Calculated properties

orthorhombic Ti2CSi (space group Pmm2), neutral Si vacancy (V(Si)), under +0.8% of biaxial strain in the (001) plane (on the ordered crystal's own axes), 32-atom cell, from the pure elements by PET-OMAD-S (machine-learned potential) (remark: doubtful: the cell isn't fully relaxed) => E_form 1.96 eV
tetragonal BaAg2O2 (space group I41/amd), neutral Ag interstitial (Ag(i)), 30-atom cell, from the pure elements by GGA-PBEsol => E_form 2.26 eV